First-principles data

A neutral tellurium vacancy (V_Te) (next to 4 Bi and 2 In) in InBi3Te4 in I4/mmm (relative to the pure elements, supercell of 40 atoms) was studied in HSE06 (remark: doubtful: it includes the strain energy of another functional's geometry), where its ΔE_f equals 0.0 eV.